Computed values

We ran rVV10 on InAlSe3 (C2/m) (remark: without LO-TO splitting) and found that its highest phonon wavenumber at q = 0 (without LO–TO splitting) is 361 1/cm.